Simulation summary

compound & space group & case & theory & N(E) within ~0.4 eV of E$_F$ [states/eV per atom] & degree of spin polarisation around E$_F$ [%] & maximum local spin moment [μB] & E$_{strain}$ [meV per atom] & avg. in-plane stress (+ = tension) [GPa] \\
\hline
CrPt$_{12}$Zn$_3$ & P4/mmm, no. 123 & -0.5% (001) biaxial strain & PBEsol & 0.806 & 16.46 & 2.168 & 0.659 & -1.569 \\